Simulation summary

MoV<sub>2</sub>Ti<sub>3</sub>B<sub>12</sub> (P6/mmm, #191)
functional: a learned potential, quasi-harmonic to first order, on a structure that the potential relaxed and DFT didn't
MLIP-predicted CLTE at T = 300 K, averaged over the three axes: 5.6 10⁻⁶/K
mean linear thermal expansion coefficient from 300 to 1000 K predicted by a machine-learning potential: 7.5 10⁻⁶/K
thermodynamic Grüneisen parameter at 300 K computed with a machine-learned interatomic potential: 1.47
thermal pressure coefficient at 300 K from a machine-learning potential: 4.40 MPa/K
linear thermal expansion coefficient along the a axis at 300 K from a machine-learning potential: 3.8 10⁻⁶/K
linear thermal expansivity parallel to b at T = 300 K (machine-learned force field): 3.8 10⁻⁶/K

BeLu<sub>2</sub>O<sub>4</sub> (C2/m, #12)
functional: a learned potential, quasi-harmonic to first order, on a structure that the potential relaxed and DFT didn't
MLIP-predicted CLTE at T = 300 K, averaged over the three axes: 11.6 10⁻⁶/K
mean linear thermal expansion coefficient from 300 to 1000 K predicted by a machine-learning potential: 13.2 10⁻⁶/K
thermodynamic Grüneisen parameter at 300 K computed with a machine-learned interatomic potential: 2.21
thermal pressure coefficient at 300 K from a machine-learning potential: 7.02 MPa/K